Computed values

* α-cristobalite SiO2(101) with 4.9 OCH3 per nm², reaction OMe* + aniline → NHPh* + MeOH, 1.63 nm² cell, gas at 10 Pa: transition-state theory on optB88-vdW//r²SCAN+rVV10 (remark: r2SCAN+rVV10 missed its lab check on sticking probabilities) Arrhenius activation energy of the reaction from the adsorbed state (250 °C) 1.88 eV, log10 of the rate constant of the reaction from the adsorbed state in s⁻¹ (250 °C) -7.6, log10 of the reverse rate constant in s⁻¹ (250 °C) -2.3, log10 of the reaction probability per collision (250 °C) -18.4
* amorphous Si3N4 with 4.3×10¹⁴ cm⁻² NH2 and 4.3×10¹⁴ cm⁻² NH, reaction [C4H6O2]H* + RuO4 → [C4H6O2]ORuO2(OH)* at a full inhibitor layer of butanoic acid (bound by nPrCOOH + NH2* → C4H7O2* + NH3; 4.3 per nm²), less one molecule per cell,, 1.16 nm² supercell, gas pressure 10 Pa: transition-state theory on r²SCAN+rVV10 (remark: not checked against measurements; its edge-sharing tetrahedra may be unusually reactive; one patch of a glass that a learned potential made; the slab has a lower form; with estimated vibrations) Arrhenius activation energy of the reaction from the adsorbed state (250 °C) 1.00 eV, log10 of the prefactor of the reaction from the adsorbed state in s⁻¹ (250 °C) 12.3, log10 of the rate constant of the reaction from the adsorbed state in s⁻¹ (250 °C) 2.7, log10 of the reverse rate constant in s⁻¹ (250 °C) -2.8, log10 of the reaction probability per collision (250 °C) -8.9
* amorphous Al2O3 with 7.2 OH per nm², reaction O-H* + AsH3 → O-AsH2* + H2, 1.11 nm² cell, gas at 10 Pa: transition-state theory on ωB97M-V//r²SCAN+rVV10 (remark: r2SCAN+rVV10 missed its lab check on sticking probabilities; a lower path may exist; one patch of a glass that a learned potential made; the slab has a lower form) Arrhenius activation energy of the reaction from the adsorbed state (250 °C) 2.07 eV, log10 of the rate constant of the reaction from the adsorbed state in s⁻¹ (250 °C) -8.8, log10 of the reaction probability per collision (250 °C) -21.0
* pristine Ru(0001), reaction Hf(OtBu)4 → C16H35HfO4* + H* (by C-H scission; Hf(OtBu)4 = tetrakis(tert-butoxo)hafnium) at a full inhibitor layer of (dimethylamino)trimethylsilane (bound by SiMe3(NMe2) → SiC5H14N* + ½ H2; 1.9 per nm²), 1.57 nm² supercell, gas pressure 10 Pa: transition-state theory on optB88-vdW//r²SCAN+rVV10 (remark: not checked against measurements; an unconfirmed saddle; the inhibitors move aside, over an unknown barrier; with estimated vibrations) Arrhenius activation energy of the reaction from the adsorbed state (250 °C) 0.79 eV, log10 of the rate constant of the reaction from the adsorbed state in s⁻¹ (250 °C) 3.7, log10 of the reverse rate constant in s⁻¹ (250 °C) 5.9, log10 of the reaction probability per collision (250 °C) -10.5
* pristine W(110), reaction HfCl4 → HfCl3* + Cl* at a full inhibitor layer of trimethoxy(propyl)silane (bound by Si(nPr)(OMe)3 → SiC5H13O2* + CH2O* + ½ H2; 2.0 per nm²), 1.48 nm² supercell, gas pressure 10 Pa: transition-state theory on rev-vdW-DF2//r²SCAN+rVV10 (remark: not checked against measurements; a lower path may exist; from a constrained structure, not a true saddle; the inhibitors move aside, over an unknown barrier; the top may be a constrained point on the way into the layer; with estimated vibrations) Arrhenius activation energy of the reaction from the adsorbed state (250 °C) 1.39 eV, log10 of the rate constant of the reaction from the adsorbed state in s⁻¹ (250 °C) 0.0, log10 of the reverse rate constant in s⁻¹ (250 °C) 5.1, log10 of the forward rate per site in s⁻¹, ignoring the reverse reaction (250 °C) -0.1
* OH-terminated amorphous HfO2 (6.7 OH nm⁻²), reaction O-H* + HfI4 → O-HfI3* + HI at a full inhibitor layer of trimethoxy(propyl)silane (bound by Si(nPr)(OMe)3 + H* → SiC5H13O2* + CH4O; 2.5 per nm²), 1.19 nm² supercell, gas pressure 10 Pa: transition-state theory on HSE06-D3(BJ)//r²SCAN+rVV10 (remark: not checked against measurements; an unconfirmed saddle; one patch of a glass that a learned potential made; with estimated vibrations) Arrhenius activation energy of the reaction from the adsorbed state (250 °C) 0.44 eV, log10 of the rate constant of the reaction from the adsorbed state in s⁻¹ (250 °C) 7.9, log10 of the reverse rate constant in s⁻¹ (250 °C) 3.3, log10 of the reaction probability per collision (250 °C) -3.4